r2SCAN predicts that missing O atom with H added, near the boundary of amorphous HfO2 on amorphous SiO2 (1.5 Å into the amorphous SiO2 from interface 1) (remark: one site in one model; the defect moves or rebonds away from this site; includes a wider rearrangement of the stack; not checked against measurements) has an E_B, positive when bound, relative to interstitial H 4.0 Å deep in amorphous SiO2, E_F = E_CBM of amorphous HfO2 of 1.58 eV.